Calculated properties

With RPBE, we obtain for a single Ir adatom on a bilayer of Cu adopting the in-plane lattice of Ir(111) (remark: not checked against measurements; the adatom is metastable, as it's lower once it enters or rearranges the surface; it's partly embedded in the top layer; the added element's arrangement is assumed) an adatom migration barrier for hopping in the most favorable direction of 0.141 eV and an exchange diffusion barrier with a surface atom of 0.107 eV. Calculations on the gas-phase dissociation RuCpH → RuH + Cp with r2SCAN-D4//ωB97X-D3(BJ) (remark: not checked against measurements) yield a bond dissociation energy at 0 K of 3.66 eV. Calculations on P-4m2 Si$_3$Ge with 7.5×10²⁰ Sb atoms/cm³ occupying 6.25% of the Ge positions (ordered alloy phase, periodic dopants in the neutral charge state, undoped r2SCAN lattice vectors, spin-orbit effects omitted) with DFT (r2SCAN) (remark: not checked against measurements) yield a relative band velocity at E$_F$ (doped/undoped, with the dopant-array band-folding correction) of 1, a spectral weight of the band crossing E$_F$ after unfolding of 99 %, a projection of the band onto Sb atoms at the Fermi surface of 4.2 % and a contribution of the replaced host atom to the band at the Fermi surface before doping of 1.7 %. With r2SCAN + T-matrix and Boltzmann transport, we obtain for an O interstitial defect in zinc blende BN (electrically neutral, 1x10^20 defects/cc) (remark: this method missed its lab check) a phonon thermal conductivity at 300 K including only the defect's force-constant perturbation and not its mass of 469 W/mK. Calculations on W(CO)$_4$(ads) → W(CO)$_3$(ads) + CO(ads) on W(110) with harmonic transition-state theory on optB88-vdW//rev-vdW-DF2 (remark: the same calculation in rev-vdW-DF2 missed its lab check on barriers; the barrier may be far too high, as the path may not begin at the reactant's lowest pose) yield a log10 of the rate constant of the forward reaction in s⁻¹ at 200 °C of 5.8, a log10 of the rate constant of the forward reaction in s⁻¹ at 300 °C of 7.0, a log10 of the rate constant of the forward reaction in s⁻¹ at 400 °C of 7.9 and a log10 of the reverse rate constant in s⁻¹ at 300 °C, per site at unit coverages of 8.7. With HSE06-D3(BJ)//r2SCAN+rVV10 with a ωB97M-V cluster correction, we obtain for the etch step (*Si)2(*SiH)Ge(OH) + H2O(g) → (*Si)(*SiH)Ge(OH)2 + *SiH (H2O breaking the Ge-Si back bond) on (100) surface of Si$_{0.5}$Ge$_{0.5}$ in the 2×1 reconstruction with one H at each end of every dimer (cleavage of the 2.42 Å bond of the Ge initially coordinated by O at 1.81 Å and Si at 2.40, 2.42 and 2.46 Å, cell area 1.22 nm²) (remark: not checked against measurements; one random arrangement of the alloy) a reactant adsorption energy (negative if bound) of -0.49 eV and a reaction energy ΔE$_r$ (product relative to isolated reactants) of 0.29 eV. Calculations on a shorted capacitor of polar (Pca21) Hf0.5Zr0.5O2 (001) between B-ended ZrB2(0001) electrodes (8 cation planes thick, ordered alloy, AlB2-type ZrB2 strained to fit the film, abrupt single-domain model, polarization counted from cubic fluorite) with LDA on r2SCAN+rVV10 geometries (remark: the same calculation in r2SCAN+rVV10 missed its lab check; includes any change in the interface's bonding) yield a change in the interfacial barrier E$_C$ − E$_F$ on ferroelectric switching (P away from minus toward the electrode) of -0.35 eV. With rev-vdW-DF2, we obtain for the reaction Cu(dmap)* + O* → Cu(CH3N(CH3)CH2C(CH3)O)* + OH* on Cu(111) (dmap: 1-dimethylamino-2-propoxide) a stretched C-H bond length in the TS geometry (bond breaking) of 1.42 Å, a H···O distance in the TS geometry (bond making) of 1.19 Å, an imaginary frequency of the transition state (magnitude, rigid slab) of 1313 1/cm, a q$_{ads}$(TS), net Bader charge of -0.95 e and a zero-point energy correction to the forward activation energy of -0.19 eV.